Simulation summary

Formula & Space group & System & Method & Remark & Result \\
\hline
Mo5Si3 & I4/mcm & W5Si3-type structure, in tension along [001], other stresses relaxed & DFT (r2SCAN) & - & initial modulus of elasticity 352 GPa \\
alpha-aluminum(III) oxide & - & Te incorporated on the O sublattice (Te$_{O}$), net magnetization 1 μB (q = -1), 0 μB (q = -2) & HISS & one charge is never the lowest (negative U); this method missed its lab check & transition level ε(-/2-) measured from the VBM 8.52 eV; transition level ε(-/2-) measured down from the CBM 0.93 eV \\
low quartz (silicon(IV) oxide) & - & S-vacancy pair (S$_{O}$–Va$_{O}$), charge -1, spin 1/2, about C1 symmetry, nucleus: Si with 3 O at 1.62 to 1.63 Å and 1 S at 2.07 Å, 3.59 Å from the atom with the most spin & PBEsol on HSE06 geometries & a lower, rearranged state exists; the isotropic part lacks core polarization & Fermi-contact hyperfine coupling a for silicon-29 -31.0 MHz; b(²⁹Si) (A∥ = a + 2b) -1.57 MHz \\
beryllium-doped HfO$_{2}$, monoclinic P21/c polymorph, 3.12% cation-site substitution, 1.56% of O sites vacant as compensation & - & in-plane lattice fixed to the polar phase's (111) plane at 0% biaxial strain, most stable orientation of this phase, one Hf$_{31}$BeO$_{63}$ special quasirandom structure & HSE06 on r2SCAN+rVV10 geometries & not checked against measurements; the monoclinic phase is strongly distorted & energy of the highest filled state with respect to the polar Pca2_1 film's, with the anions as the alignment reference -0.07 eV; anion-aligned conduction band edge, with the polar Pca21 film's conduction band edge as zero 0.26 eV \\
nickel (Ni) & Fm$\bar{3}$m, no. 225 & free-standing (100) nanofilm (thickness 0.52 nm), decomposed using atomic-sphere projections, conduction along [011] at 300 K, film of 3 atomic planes & DFT-PBEsol & - & fraction of the ballistic conductance carried by layer 1 from the top 33.7 %; fraction of the ballistic conductance carried by layer 2 from the top 32.7 % \\
wurtzite AlN with Zn on 8.33% of the cation sites and Ti on 8.33% of the cation sites & - & (0001) film at -1% biaxial strain, one quasi-random Al40Zn4Ti4N48 cell, uniform polarization reversal through the layered hexagonal structure & DFT-PBEsol & not checked against measurements & energy barrier for polarization reversal 391.4 meV per formula unit; energy difference between the reversed and initial states at fixed dopant positions 3.5 meV per formula unit; spontaneous polarization P$_{s}$ (half the switched charge along c) 134.8 μC/cm² \\
wurtzite AlN & P63mc & C on N's site next to C on N's site, charge +4, Cs symmetry & PBEsol at r2SCAN's lattice & - & C–C bond length at the defect 1.273 Å \\
zircon (ZrSiO$_{4}$) & - & oxygen divacancy (Va$_{O}$–Va$_{O}$), charge +1, spin 1/2, about C2v symmetry, nucleus: Zr with 6 O at 2.11 to 2.23 Å, 2.95 Å from the atom with the most spin & PBEsol on HSE06 geometries & hardly checked against measurements for such a metal; much of the isotropic part may be the PAW potential's error; the isotropic part is numerically unsure by about 3 MHz; the orbital term is left out, and may be large; the isotropic part lacks core polarization & isotropic component of the ⁹¹Zr hyperfine tensor 29.1 MHz \\